Computed values

Task: estimate the HSE06 hybrid DFT result for interstitial N in YAG (Y3Al5O12) (Ia-3d) (remark: a lower state may be missing; this method missed its lab check on levels).
Answer: PL FWHM (300 K, hole capture, initial charge -1) 0.84 eV

Q: What does r2SCAN meta-GGA give for Ga on Zn's site next to a vacancy of O in InGaZnO4 (P2/m) (with its cations ordered, on the O site with 3 In + 1 Zn neighbours at a mean 2.12 Å, net spin 1 μB at charge +2 and 0 μB at charge +1, in a metastable form at charge +1) (remark: one charge is never the lowest (negative U); the pair isn't bound at some charges; one vibration describes it poorly; from an extrapolated curve; such barriers missed their lab check, and real ones can be far lower)?
A: The classical barrier to electron trapping by the defect in charge state +2, from configuration-coordinate curves is 0.04 eV, the Marcus barrier height for electron trapping at the defect with charge +2 is 0.05 eV and the Eb (Marcus), hole capture, q = +1 is 0.00 eV.